An O atom (bonded to 2 In, 1 Ga and 1 Zn; 2.61 Å from the defect) at an O vacancy holding one H (charge -1; as H on metal; the missing O was bonded to 3 In and 1 Ga; nearest metals In at 1.6 Å, In at 1.8 Å, In at 2.2 Å, Zn at 3.5 Å and Ga at 3.6 Å) in InGaZnO₄ in the amorphous phase was studied in HSE06 on r²SCAN geometries (remark: such values missed their lab check; a learned potential made the glass; metals trap two of the electrons, and in HSE06 such forms are almost never as stable as charge +1), where its ¹⁷O quadrupole coupling C_Q (eQV_zz/h) equals -1.09 MHz.